DFT results

## La2RhSn3 (Cm)
r²SCAN results
intensity reflection coefficient at 450 nm: 49 %
intensity reflection coefficient at 550 nm: 50 %
intensity reflection coefficient at 633 nm: 55 %
intensity reflection coefficient at 650 nm: 55 %

## Ni15Zn4Sn (P4/mmm)
r²SCAN + SOC results
anisotropy constant K: 0.20 MJ/m³
E_MAE: 0.020 meV per magnetic atom
anisotropy field: 1.6 T
magnetic hardness parameter: 1.55
upper bound on (BH)_max: 21 kJ/m³
spin contribution to the magnetization: 0.32 T

## Cr5Fe (Cmmm)
r²SCAN results
volume per atom: 13 Å3/atom

## GdRu3B2 (P6/mmm)
r²SCAN results
unscreened plasma energy of the conduction electrons: 4.54 eV
minimum unscreened plasma energy over polarizations: 3.87 eV
first (lowest) plasmon energy: 16.39 eV
−Re(ε)/Im(ε) at a wavelength of 633 nm: 0.16
solar absorptance of an opaque sample: 40 %
VLT (10 nm film): 33 %